First-principles data

With r2SCAN, we obtain for Tm2CuB4O10 in P21/c an elastic modulus c44 of 132 GPa, an elastic modulus c55 of 118 GPa, an elastic modulus c66 of 105 GPa, an elastic modulus c15 of -11.8 GPa, an elastic modulus c25 of -3.5 GPa and an elastic modulus c35 of -1.3 GPa.